Hf3Al4C6(10-11) (R-3m), top layer C, then Hf and Al
functional: r2SCAN meta-GGA
specific surface energy: 2.7 J m-2

Nb0.5Cr0.5B2 (P6/mmm), random alloy
functional: r2SCAN meta-GGA
mixing enthalpy ΔH_mix: 22.2 meV per atom
interaction parameter Ω: 0.266 eV per shared site
D_calc: 5.99 g cm⁻³
excess volume over the linear Vegard interpolation between end members: 2.1 %

BaNiCo3O8(01-12) (R-3m), top layer 2 O, then BaNiCo and, on the other side, top layer 2 O, then 2 Co
functional: r2SCAN meta-GGA
average surface formation energy: 1.03 J m-2
average of the principal surface stresses (mean of both faces, tension positive): 1.3 N/m

Zr2Te3 (R-3)
functional: r2SCAN+rVV10
average volume per atom: 28 Å³ per atom

monoclinic hafnium(IV) oxide (P21/c), Sc(Hf)–Mg(Hf)
functional: r2SCAN meta-GGA
remark: the host may rearrange around Mg_Hf–Sc_Hf(+1)
(+1/0) charge transition level above the VBM: -0.15 eV

W11MoO36 (Pmmm), (001) surface, ending in half a plane of O over MoO, from the bulk band edges
functional: HSE06 hybrid DFT
electron affinity χ: 7.3 eV

zinc-blende GaAs (F-43m), Be on Ga's site next to Zn on Ga's site
functional: HSE06 hybrid DFT
pairing energy for Be(Ga)⁻¹ + Zn(Ga)⁻¹ → (Be(Ga)–Zn(Ga))⁻² (isolated defects minus complex): -0.29 eV

C12H8FeN4S2 (C2/c)
functional: r2SCAN+rVV10
E_exfol: 13.0 meV/Å²
exfoliation energy: 29 meV per atom
ionisation energy I of the free-standing layer: 4.54 eV
electron affinity of the monolayer: 3.31 eV

Sc2GeTe4(100) (C2/m), top layer a half-occupied layer of Ge, then Te, from the bulk band edges
functional: r2SCAN+rVV10
IP: 4.9 eV

BaGaGe (P63/mmc), neutral V(Ge) defect, Ge-rich regime
functional: r2SCAN meta-GGA
remark: Another defect let the crystal relax to a form that is 3 meV per atom lower, so the crystal may be unstable, though in a metal so small a gain may come from the sampling of k-points
unrelaxed formation energy E_f: 2.08 eV

KAu(IO3)4 (C2), Cl(O) defect, direct coordinates 0.12 0.82 0.4, Wyckoff symbol 4c
functional: r2SCAN with HSE06 band edges
FWHM at 300 K of the luminescence from hole capture by a centre of charge 0: 0.69 eV

Sr3YRhO6 (R-3c)
functional: r2SCAN meta-GGA
minimum Rh–O interatomic distance: 2.08 angstrom
minimum Y–O interatomic distance: 2.27 angstrom
minimum Sr–O interatomic distance: 2.52 angstrom

TiSn7O16(110) (Immm), top layer 4 O, then TiSn3, from the bulk band edges
functional: r2SCAN meta-GGA
electron affinity χ: 5.8 eV

Bi2CuSbO6 (P21/c), Bi(Cu) defect
functional: r2SCAN with HSE06 band edges
remark: further charges may be stable
ZPL (h⁺ capture at q = 0): 1.68 eV
lattice reorganization energy λ (h⁺ capture, initial q = 0): 0.78 eV
mean energy of the phonons coupled to hole capture by a centre of charge 0: 27 meV
classical barrier for nonradiative hole capture in charge state 0: 0.26 eV
photoluminescence peak energy for radiative recombination of a valence-band hole with the defect in charge state 0: 0.89 eV
FWHM at 300 K of the luminescence from hole capture by a centre of charge 0: 0.49 eV

alpha-quartz silicon(IV) oxide, Zr(Si)–Zr(Si)
functional: HSE06 hybrid DFT
pairing energy for Zr(Si)⁰ + Zr(Si)⁰ + h⁺ → (Zr(Si)–Zr(Si))⁺¹ (isolated defects minus complex): 0.48 eV
pairing energy for Zr(Si)⁰ + Zr(Si)⁰ → (Zr(Si)–Zr(Si))⁰ (isolated defects minus complex): -0.24 eV
pairing energy for Zr(Si)⁻¹ + Zr(Si)⁰ → (Zr(Si)–Zr(Si))⁻¹ (isolated defects minus complex): 0.29 eV

ordered CdTe0.75Se0.25 (P-43m), interstitial selenium diffusion, path: the easiest
functional: r2SCAN+rVV10 on a learned potential's paths
activation barrier for hopping: 0.56 eV